Task: estimate the BEEF-vdW on rescaled rev-vdW-DF2 geometries result for subsurface interstitial N under the Ni/Si-terminated NiSi(010) surface (axes b < a < c, 1.7 N atoms/nm², most stable site up to 2.15 Å deep) (remark: the same calculation in rev-vdW-DF2 missed its lab check on pure metals; a host atom moved far off its site; metastable, as a structure with a displaced host atom lies lower).
Answer: absorption energy of N relative to NH3(g) − 3/2 H2(g) (negative = exothermic) 1.96 eV and energy with respect to surface-adsorbed N 2.04 eV